{"formula": "a free-standing (101) film of 6 cation layers cut from tetragonal (P42/nmc) Hf0.5Zr0.5O2", "case": "indexed on a 3.6 × 3.6 × 5.2 Å cell, Hf and Zr in alternate planes, bare, doped with 1 Ta for Hf and 1 N for O per 45 Å² cell, dopants in the second cation layer", "xc": "LDA on r2SCAN+rVV10 geometries", "remark": "not checked against measurements; the doped film is only metastable", "solution energy (taking up monoclinic TaON and giving off monoclinic HfO2) [eV per Ta]": 0.498, "change on doping in the vacuum-level step (face near the dopants minus far face) [eV]": -1.02}